r²SCAN predicts that P migration by the interstitial mechanism in MgO (rock-salt, charge -1) (remark: this method missed its lab check) has a 3D migration barrier of 1.27 eV.